We ran DFT (r2SCAN) on Ga2Se3 (P61) (+1% biaxial strain in the (10-10) plane, other dimensions held) and found that its hole mass (harmonic mean over directions) is 0.641 m_e, its energy relative to the unstrained cell is 1.197 meV/atom and its mean in-plane stress, positive in tension is 0.890 GPa.
We ran WC on PtCo2 (Cmcm) (moments aligned in the same direction) and found that its calculated band gap is 0.00 eV.
We ran r2SCAN+SOC on LaClAt2 (R3m) ((0001)-plane biaxial strain: +3%, cell clamped out of plane) and found that its calculated smallest direct gap is 1.721 eV.
We ran DFT-PBEsol on C8O4Se2 (Pnnm) (remark: doubtful: it includes the strain energy of another functional's geometry) and found that its energy of formation is 0.02 eV per atom.
We ran hybrid DFT (HSE06) on PdPtGe2 (Pmn2_1) and found that its calculated band gap is 0.00 eV.
When Mg6S5Te (R3) is calculated with B3LYP, the calculated smallest direct gap is 4.115 eV.
When full-Heusler Fe2TiGe is calculated with hybrid DFT (HSE06), the volume is 11.7 Å³ per atom.
We ran optB88-vdW on K2CdZnF6 (Fm-3m) (on the lattice of Rb2CdZnF6) (remark: doubtful: the differences between the cells may be largely numerical noise or rounding) and found that its shear modulus (Hill average) is 30.23 GPa, its Young's modulus (Hill average) is 78.52 GPa, its elastic constant C11 is 119.9 GPa, its elastic constant C12 is 37.66 GPa and its elastic constant C44 is 24.57 GPa.